DFT results

[PET-OMat-S (machine-learned potential)] monoclinic Ba2BiSbO6, +2% uniaxial deformation along [100]: strain-induced change in total energy = 2.880 meV atom⁻¹, tension-positive uniaxial stress = 2.881 GPa
[PET-OMat-S (machine-learned potential)] Ag2CdGeS4 (I-42m), -2% uniaxial deformation along [100]: strain-induced change in total energy = 0.826 meV atom⁻¹, tension-positive uniaxial stress = -0.555 GPa
[optB88-vdW] HgZnS2 (Pna21), +2% (001) biaxial strain, out-of-plane dimension fixed: strain-induced change in total energy = 8.070 meV atom⁻¹, avg. in-plane stress (+ = tension) = 2.595 GPa
[PET-MAD-S 1.6 (machine-learned potential)] Y6C3Se2S (C2/m), biaxially strained by +1.5% in the (001) plane: strain-induced change in total energy = 5.388 meV atom⁻¹, avg. in-plane stress (+ = tension) = 2.876 GPa
[DFT (PBEsol)] Cu3PS4 (Pmn21), +1.6% biaxial strain in the (001) plane: strain-induced change in total energy = 4.690 meV atom⁻¹, avg. in-plane stress (+ = tension) = 2.754 GPa
[non-SCC DFTB (tight binding)] silica (SiO2) (Cc), biaxially strained by +1.6% in the (010) plane: strain-induced change in total energy = 1.761 meV atom⁻¹, avg. in-plane stress (+ = tension) = 1.240 GPa
[DFT-LDA] lead(II) oxide (PbO) (Pnma), biaxially strained by -3% in the (100) plane (remark: doubtful): strain-induced change in total energy = 17.60 meV atom⁻¹, avg. in-plane stress (+ = tension) = -5.553 GPa
[DFT (PBEsol)] rubidium hexafluorotantalate (RbTaF6) (Fm-3m), -1% uniaxial deformation along [001]: strain-induced change in total energy = 0.291 meV atom⁻¹, tension-positive uniaxial stress = -0.375 GPa